When Li2Tl2USe4 in C2/m is calculated with r2SCAN+rVV10, the mean Bader charge (Li) is 0.87 e, the mean Bader charge (Tl) is 0.56 e, the mean Bader charge (U) is 1.97 e and the mean Bader charge (Se) is -1.21 e.

When K2PoBr6 in P21/c is calculated with r2SCAN+rVV10, the mean Bader charge (K) is 0.86 e, the mean Bader charge (Po) is 1.64 e and the mean Bader charge (Br) is -0.56 e.

When Cs2LiNbSe4 in Fddd is calculated with r2SCAN+rVV10, the mean Bader charge (Cs) is 0.81 e, the mean Bader charge (Li) is 0.87 e, the mean Bader charge (Nb) is 1.67 e and the mean Bader charge (Se) is -1.04 e.

We ran r²SCAN on LaTaN3 in P21/c and found that its mean Bader charge (La) is 1.94 e, its mean Bader charge (Ta) is 2.53 e and its mean Bader charge (N) is -1.49 e.

When Ba2YAlTe5 in Cmc21 is calculated with r2SCAN+rVV10, the mean Bader charge (Ba) is 1.41 e, the mean Bader charge (Y) is 1.86 e, the mean Bader charge (Al) is 1.94 e and the mean Bader charge (Te) is -1.33 e.

We ran r2SCAN+rVV10 on Ge2VSe4 in R-3m and found that its mean Bader charge (Ge) is 0.74 e, its mean Bader charge (V) is 1.37 e and its mean Bader charge (Se) is -0.71 e.

When AlSiS in R-3m is calculated with r2SCAN+rVV10, the mean Bader charge (Al) is 2.16 e, the mean Bader charge (Si) is -0.59 e and the mean Bader charge (S) is -1.57 e.

When Ba2CeAcSe4 in P2/m is calculated with r2SCAN+rVV10, the mean Bader charge (Ba) is 1.29 e, the mean Bader charge (Ce) is 1.63 e, the mean Bader charge (Ac) is 1.81 e and the mean Bader charge (Se) is -1.50 e.

When Sr2CaGeO in P4/mmm is calculated with r²SCAN, the mean Bader charge (Sr) is 1.34 e, the mean Bader charge (Ca) is 1.37 e, the mean Bader charge (Ge) is -2.49 e and the mean Bader charge (O) is -1.56 e.

When Ba3Au4In4 in I-43m is calculated with r²SCAN, the mean Bader charge (Ba) is 1.29 e, the mean Bader charge (Au) is -1.25 e and the mean Bader charge (In) is 0.28 e.

When La5Co2Te in I4/mcm is calculated with r²SCAN, the mean Bader charge (La) is 0.94 e, the mean Bader charge (Co) is -1.60 e and the mean Bader charge (Te) is -1.47 e.

We ran r²SCAN on VPdB in Cmcm and found that its mean Bader charge (V) is 1.30 e, its mean Bader charge (Pd) is -0.49 e and its mean Bader charge (B) is -0.82 e.

We ran r2SCAN+rVV10 on C4H8AgFN8 in P-1 and found that its mean Bader charge (Ag) is 0.69 e, its mean Bader charge (C) is 1.78 e, its mean Bader charge (N) is -1.38 e, its mean Bader charge (H) is 0.50 e and its mean Bader charge (F) is -0.81 e.

We ran r²SCAN on Ca5Ge3O in I4/mcm and found that its mean Bader charge (Ca) is 1.38 e, its mean Bader charge (Ge) is -1.80 e and its mean Bader charge (O) is -1.51 e.

When RbLi2(IO3)3 in P21/c is calculated with r²SCAN, the mean Bader charge (Rb) is 0.89 e, the mean Bader charge (Li) is 0.90 e, the mean Bader charge (I) is 2.68 e and the mean Bader charge (O) is -1.19 e.

We ran r²SCAN on K5ThF9 in Cmc21 and found that its mean Bader charge (K) is 0.89 e, its mean Bader charge (Th) is 2.99 e and its mean Bader charge (F) is -0.83 e.